AuScSe2 (R-3m) was studied in r2SCAN+rVV10, where its magnetic moment equals 0.00 μB per atom.
Within r2SCAN+rVV10, cesium nickel palladium sulfide (Cs2Ni2PdS4) (Fmmm) is found to have a magnetic moment of 0.00 μB per atom.
Within DFT (PBE), TlI (thallium iodide) (F-43m) is found to have a magnetic moment of 0.00 μB per atom.
Within DFT (r2SCAN), BeCO3 (Pma2) is found to have a magnetic moment of 0.00 μB per atom.
H2K4Mn3O6 (C2) was studied in DFT (r2SCAN), where its magnetic moment equals 0.33 μB per atom.
Yb7As3 (P63mc) was studied in DFT (r2SCAN), where its magnetic moment equals 0.26 μB per atom.
the Ni-Cu-Zn compound NiCu6Zn (P4/mmm) was studied in DFT (r2SCAN), where its magnetic moment equals 0.00 μB per atom.
Hf3AlO (Pm-3m) was studied in DFT (PBE), where its magnetic moment equals 0.00 μB per atom.
Within DFT (PBEsol), CuO (cupric oxide) (Cccm) is found to have a magnetic moment of 0.00 μB per atom.
K3MgNaO6Te (C2) was studied in DFT (r2SCAN), where its magnetic moment equals 0.00 μB per atom.
Within DFT (r2SCAN), CN (Pnnm) is found to have a magnetic moment of 0.00 μB per atom.
cesium protactinium tantalum telluride (Cs2PaTaTe6) (Fm-3m) was studied in r2SCAN+rVV10, where its magnetic moment equals 0.00 μB per atom.